Simulation summary

Within rev-vdW-DF2, Ge in place of one Ru atom 4.2 Å below the Ru(0001) surface is found to have a Ge height above the topmost atoms of the clean surface of -4.21 Å, a Ge displacement from the ideal lattice site of 0.02 Å, a distance between Ge and the closest Ru atom of 2.67 Å, a q<sub>Bader</sub>(Ge) of 0.19 e and a maximum relaxation distance of any host atom of 0.04 Å.
substitutional Ge on one Si site 1.9 Å below the Si-terminated NbSi<sub>2</sub>(10-12) surface was studied in rev-vdW-DF2, where its Ge height above the topmost atoms of the clean surface equals -1.87 Å, its Ge displacement from the ideal lattice site equals 0.03 Å, its distance between Ge and the closest Si atom equals 2.53 Å, its distance between Ge and the closest Nb atom equals 2.59 Å, its q<sub>Bader</sub>(Ge) equals -0.50 e and its maximum relaxation distance of any host atom equals 0.12 Å.
Within rev-vdW-DF2, a single Ge-for-Ni substitution (site depth 4.4 Å) in Ni-terminated δ-Ni<sub>2</sub>Si(100) (b < a < c setting) is found to have a Ge height above the topmost atoms of the clean surface of -4.28 Å, a Ge displacement from the ideal lattice site of 0.31 Å, a distance between Ge and the closest Ni atom of 2.40 Å, a distance between Ge and the closest Si atom of 2.57 Å, a q<sub>Bader</sub>(Ge) of 0.13 e and a maximum relaxation distance of any host atom of 0.33 Å.
Ge in place of one Al atom 2.1 Å below the Al/Ni-terminated NiAl(110) surface was studied in rev-vdW-DF2, where its Ge height above the topmost atoms of the clean surface equals -2.13 Å, its Ge displacement from the ideal lattice site equals 0.00 Å, its distance between Ge and the closest Ni atom equals 2.38 Å, its q<sub>Bader</sub>(Ge) equals 0.00 e and its maximum relaxation distance of any host atom equals 0.07 Å.